Al3 Rh1 in Pm-3m
functional: r²SCAN
remark: doubtful
mean Fermi velocity: 6.133 10⁵ m/s

hcp La in P63/mmc
functional: LDA
mean Fermi velocity: 3.796 10⁵ m/s

Ag, +1.5% shear strain between [110] and [001]
functional: AM05
mean Fermi velocity: 14.45 10⁵ m/s
Drude plasma energy (mean over directions): 9.296 eV
resistivity times mean free path, ρλ (mean over directions): 8.407 10⁻¹⁶ Ω m²
shear stress: 0.678 GPa
expt.: unstrained Ag (Fm-3m): plasma energy = 9.2 eV (optical constants)

hcp Mg
functional: GGA-PBEsol
remark: doubtful
mean Fermi velocity: 9.198 10⁵ m/s
Poisson's ratio (Hill average): 0.273
expt.: Poisson's ratio = 0.291

B1 ZnSe
functional: LDA
mean Fermi velocity: 5.366 10⁵ m/s
energy relative to the zinc blende structure: 263.8 meV/atom

In3 Lu1 in Pm-3m
functional: r2SCAN+rVV10
remark: doubtful
mean Fermi velocity: 7.378 10⁵ m/s

Pb in I4_1/amd
functional: PW91
remark: doubtful
mean Fermi velocity: 11.09 10⁵ m/s

L12 LuPd3
functional: r²SCAN
mean Fermi velocity: 4.688 10⁵ m/s
Drude plasma energy (mean over directions): 4.973 eV
resistivity times mean free path, ρλ (mean over directions): 12.97 10⁻¹⁶ Ω m²

epsilon-TiH2 in I4/mmm, at 6 GPa
functional: AM05
remark: doubtful
mean Fermi velocity: 2.666 10⁵ m/s

Al1 Ta1 in Pm-3m
functional: GGA-PBE
remark: doubtful
mean Fermi velocity: 4.558 10⁵ m/s

α-Ti, -3.6% biaxial strain in the (0001) plane, other dimensions held
functional: LDA
remark: doubtful
mean Fermi velocity: 2.557 10⁵ m/s

Ni3Si in Pm-3m
functional: AM05
mean Fermi velocity: 1.662 10⁵ m/s

La1 Pb3 in Pm-3m
functional: LDA
remark: doubtful
mean Fermi velocity: 5.100 10⁵ m/s

L11 PtCu in R-3m
functional: GGA-PBE
mean Fermi velocity: 7.284 10⁵ m/s

Ca1 Cu1 Se2 in P4/mmm
functional: revPBE
mean Fermi velocity: 6.884 10⁵ m/s

Cu1 Li3 in Pm-3m
functional: GGA-PBE
remark: doubtful
mean Fermi velocity: 6.256 10⁵ m/s

Hf1 N1 in P6_3/mmc, on the lattice of NbN
functional: GGA-PBEsol
remark: doubtful
mean Fermi velocity: 5.529 10⁵ m/s

Al1 Zn1 in Fd-3m
functional: GGA-PBE
mean Fermi velocity: 13.30 10⁵ m/s

TiWCN in P4/mmm
functional: GGA-PBEsol
remark: doubtful
mean Fermi velocity: 6.893 10⁵ m/s

α-NiS in P63/mmc, -2.4% uniaxial strain along [1-100]
functional: r²SCAN
remark: doubtful
mean Fermi velocity: 3.209 10⁵ m/s

L12 ScGa3
functional: GGA-PBEsol
remark: doubtful
mean Fermi velocity: 6.177 10⁵ m/s

Ru1 Ta2 W1 in P4/mmm
functional: GGA-PBEsol
remark: doubtful
mean Fermi velocity: 3.567 10⁵ m/s

β-brass (CuZn) in Pm-3m, at 12 GPa
functional: r²SCAN
mean Fermi velocity: 14.19 10⁵ m/s
Drude plasma energy (mean over directions): 10.13 eV
resistivity times mean free path, ρλ (mean over directions): 6.846 10⁻¹⁶ Ω m²

B2 PdCu in Pm-3m, +1.2% biaxial strain in the (001) plane
functional: GGA-PBE
mean Fermi velocity: 3.690 10⁵ m/s
Drude plasma energy (mean over directions): 5.607 eV
Drude plasma energy (in the basal plane): 5.577 eV
Drude plasma energy (along c): 5.667 eV
resistivity times mean free path, ρλ (mean over directions): 9.875 10⁻¹⁶ Ω m²
resistivity times mean free path, ρλ (in the basal plane): 9.780 10⁻¹⁶ Ω m²

Nb1 Ru2 Ti1 in Fm-3m
functional: WC
mean Fermi velocity: 3.170 10⁵ m/s

Al1 Cu2 Ru1 in F-43m, on the lattice of NiCu2Al
functional: AM05
mean Fermi velocity: 5.461 10⁵ m/s

S1 Ti1 in P-6m2
functional: GGA-PBEsol
mean Fermi velocity: 2.294 10⁵ m/s

WRe in Pm-3m
functional: r²SCAN
remark: doubtful
mean Fermi velocity: 6.437 10⁵ m/s

Al1 In1 N1 Sb1 in R3m
functional: r2SCAN+SOC
remark: doubtful
mean Fermi velocity: 5.044 10⁵ m/s

Au1 Li1 in P6_3/mmc
functional: GGA-PBE
remark: doubtful
mean Fermi velocity: 7.869 10⁵ m/s

Al2 Cu1 Pt1 in P-6m2
functional: GGA-PBEsol
remark: doubtful
mean Fermi velocity: 6.654 10⁵ m/s

α-Zr, +2.4% uniaxial strain along [11-20], other dimensions held
functional: GGA-PBEsol
remark: doubtful
mean Fermi velocity: 2.875 10⁵ m/s